Simulation summary

Compound & System & Functional & Remark & Result \\
\hline
splitting of chemisorbed NH3 into adsorbed NH2 and a hydrogen adatom on Si-terminated Mo5Si3(110) & - & rev-vdW-DF2 & - & N-H distance in the transition state (breaking bond) 1.44 Å; magnitude of the transition state's imaginary frequency (rigid slab) 1220 cm-1; net Bader charge on the adsorbate in the transition state -0.25 e; zero-point correction to the forward barrier -0.15 eV \\
Mo(NH)I3* decomposition to MoNI3* + H* over Mo/N-terminated β-Mo2N(001) & - & rev-vdW-DF2 & further bonds break past the saddle & N-H distance in the transition state (breaking bond) 1.41 Å; magnitude of the transition state's imaginary frequency (rigid slab) 1351 cm-1; net Bader charge on the adsorbate in the transition state -1.19 e; zero-point correction to the forward barrier -0.17 eV \\
the reaction HN(CH3)2* → N(CH3)2* + H* on Al/Cu-terminated η2-CuAl(001) (axes b < c < a) & - & rev-vdW-DF2 & - & N-H distance in the transition state (breaking bond) 1.57 Å; magnitude of the transition state's imaginary frequency (rigid slab) 1065 cm-1; net Bader charge on the adsorbate in the transition state -0.94 e; zero-point correction to the forward barrier -0.25 eV \\
dissociation of adsorbed NH3 into adsorbed NH2 and H on CH2CHCH2-precovered Mo(321) (2.7 CH2CHCH2 per nm²) & slab cell with a surface area of 1.11 nm² & rev-vdW-DF2 & - & N-H distance in the transition state (breaking bond) 1.34 Å; magnitude of the transition state's imaginary frequency (rigid slab) 1296 cm-1; net Bader charge on the adsorbate in the transition state -0.30 e; zero-point correction to the forward barrier -0.17 eV \\
reaction NH* + O* → OH* + N* on Al-terminated D023-ZrAl3(110) & - & rev-vdW-DF2 & - & N-H distance in the transition state (breaking bond) 1.64 Å; H-O distance in the transition state (forming bond) 1.08 Å; magnitude of the transition state's imaginary frequency (rigid slab) 266 cm-1; net Bader charge on the adsorbate in the transition state -3.05 e; zero-point correction to the forward barrier -0.09 eV \\
conversion of adsorbed NH3 and adsorbed fluorine into adsorbed NH2 and adsorbed HF on Rh(100) & - & rev-vdW-DF2 & - & N-H distance in the transition state (breaking bond) 1.43 Å; H-F distance in the transition state (forming bond) 1.08 Å; magnitude of the transition state's imaginary frequency (rigid slab) 370 cm-1; net Bader charge on the adsorbate in the transition state -0.43 e; zero-point correction to the forward barrier -0.13 eV \\